Simulation summary

The (001) surface of MnP-type NiSi (Pnma) (11.2 Å film) was studied in PW91, where its D(E) averaged from about 0.2 eV below to about 0.2 eV above E_F equals 0.391 states/eV per atom.

Within r²SCAN, a (100) slab of PtNi3Al4 (Cmmm) (11.6 Å thin film) is found to have a D(E) averaged from about 0.2 eV below to about 0.2 eV above E_F of 0.466 states/eV per atom.

Within PW91, a thin (001)-oriented layer of WSi2 (≈12 Å thick, Si → Ge substitution at the outermost Si sites) is found to have a D(E) averaged from about 0.2 eV below to about 0.2 eV above E_F of 0.654 states/eV per atom.

Within PBE, a (010) slab of FeB-type TiSi (Pnma) (3.6 Å thin film) is found to have a D(E) averaged from about 0.2 eV below to about 0.2 eV above E_F of 0.858 states/eV per atom.

A thin (0001)-oriented layer of Ag (≈10 Å thick, Ag → Al substitution at the outermost Ag sites) was studied in PBEsol, where its D(E) averaged from about 0.2 eV below to about 0.2 eV above E_F equals 0.362 states/eV per atom.

A (001) slab of TaNb2Al9 (Immm) (17.2 Å thin film) was studied in LDA, where its D(E) averaged from about 0.2 eV below to about 0.2 eV above E_F equals 0.346 states/eV per atom.

The (10-11) surface of Fe2Ni (P-3m1) (4.0 Å film) was studied in PBEsol, where its D(E) averaged from about 0.2 eV below to about 0.2 eV above E_F equals 1.090 states/eV per atom, its DOS spin polarization near E_F equals -69.85 % and its maximum site-projected spin moment equals 2.722 μ_B.

Within PBEsol, a thin (100)-oriented layer of BaSi (≈8 Å thick, Ba → Y substitution at the outermost Ba sites) is found to have a D(E) averaged from about 0.2 eV below to about 0.2 eV above E_F of 1.083 states/eV per atom.

Within r²SCAN, a (0001) slab of alpha-Ti (16.2 Å thin film) is found to have a D(E) averaged from about 0.2 eV below to about 0.2 eV above E_F of 1.276 states/eV per atom.

A (11-20) slab of hcp Hf (P63/mmc) (8.0 Å thin film) was studied in r²SCAN (remark: doubtful), where its D(E) averaged from about 0.2 eV below to about 0.2 eV above E_F equals 0.608 states/eV per atom.

A (110) slab of Ti2ZrCN2 (I4/mmm) (4.4 Å thin film) was studied in r²SCAN, where its D(E) averaged from about 0.2 eV below to about 0.2 eV above E_F equals 0.493 states/eV per atom.

LiRhAl2 (Fm-3m) was studied in r²SCAN, where its D(E) averaged from about 0.2 eV below to about 0.2 eV above E_F equals 0.352 states/eV per atom and its avg. Fermi velocity v_F equals 8.614 10⁵ m/s.

Within PBEsol, the (10-10) surface of TiS (P63/mmc) (8.3 Å film) is found to have a D(E) averaged from about 0.2 eV below to about 0.2 eV above E_F of 1.134 states/eV per atom.

Within MS2, a (001) slab of TiVSi4 (P2/c) (11.5 Å thin film) is found to have a D(E) averaged from about 0.2 eV below to about 0.2 eV above E_F of 0.497 states/eV per atom.

Within AM05, a (100) slab of Ti2CSi (P21/m) (4.7 Å thin film) is found to have a D(E) averaged from about 0.2 eV below to about 0.2 eV above E_F of 0.527 states/eV per atom.

The (110) surface of Ti2PtAu (P4/mmm) (6.0 Å film) was studied in WC, where its D(E) averaged from about 0.2 eV below to about 0.2 eV above E_F equals 1.010 states/eV per atom.

Within PBEsol, a (110) slab of RhPt (P4/mmm) (5.8 Å thin film) is found to have a D(E) averaged from about 0.2 eV below to about 0.2 eV above E_F of 1.806 states/eV per atom.

Within PBE, a (0001) slab of Mn3Ir (P63/mmc) (6.0 Å thin film) (remark: doubtful) is found to have a D(E) averaged from about 0.2 eV below to about 0.2 eV above E_F of 1.696 states/eV per atom.

Within PBE, a (001) slab of CrB-type NiB (4.5 Å thin film) is found to have a D(E) averaged from about 0.2 eV below to about 0.2 eV above E_F of 0.347 states/eV per atom.

Within LDA, a 2D sheet of ordered FeS0.5Se0.5 (P4mm) (1L nanosheet) is found to have a D(E) averaged from about 0.2 eV below to about 0.2 eV above E_F of 0.617 states/eV per atom.

A (110) slab of CsCl-type FeAl (4.0 Å thin film) was studied in PBE, where its D(E) averaged from about 0.2 eV below to about 0.2 eV above E_F equals 0.976 states/eV per atom, its DOS spin polarization near E_F equals -46.73 % and its maximum site-projected spin moment equals 2.140 μ_B.

Within PBEsol, a (111) slab of face-centered cubic Rh (19.7 Å thin film) is found to have a D(E) averaged from about 0.2 eV below to about 0.2 eV above E_F of 1.403 states/eV per atom.

Within r²SCAN, a 2D sheet of 1T-TaS2 (1L nanosheet) is found to have a D(E) averaged from about 0.2 eV below to about 0.2 eV above E_F of 0.522 states/eV per atom.

Within revPBE, a (100) slab of rutile-type WO2 (10.0 Å thin film) is found to have a D(E) averaged from about 0.2 eV below to about 0.2 eV above E_F of 0.345 states/eV per atom.